Calculated properties

MACE-MPA-0 (machine-learned potential) run on tetragonal V4Pt5Pd (P4/mmm, no. 123) finished: shear modulus (Hill average) = 99.90 GPa, Young's modulus (Hill average) = 261.4 GPa, elastic constant C11 = 411.8 GPa, elastic constant C12 = 114.0 GPa, elastic constant C13 = 156.6 GPa, elastic constant C33 = 369.8 GPa
DFT (PBEsol) run on orthorhombic AgCuF3 (Pnma, no. 62) finished: shear modulus (Hill average) = 21.59 GPa, Young's modulus (Hill average) = 60.43 GPa, Poisson's ratio (Hill average) = 0.400, longitudinal speed of sound in a polycrystal = 4.533 km/s, transverse speed of sound in a polycrystal = 1.853 km/s, elastic Debye temperature = 272.3 K
rVV10 run on trigonal In5Ga3Se5S3 (P3m1, no. 156) finished: shear modulus (Hill average) = 14.68 GPa, Young's modulus (Hill average) = 37.79 GPa, elastic constant C11 = 68.42 GPa, elastic constant C12 = 21.22 GPa, elastic constant C13 = 14.11 GPa
DFT (PBEsol) run on tetragonal K2AsOF5 (I4mm, no. 107) finished: shear modulus (Hill average) = 9.21 GPa, Young's modulus (Hill average) = 23.99 GPa, elastic constant C11 = 35.15 GPa, elastic constant C12 = 13.18 GPa, elastic constant C13 = 13.91 GPa, elastic constant C33 = 29.82 GPa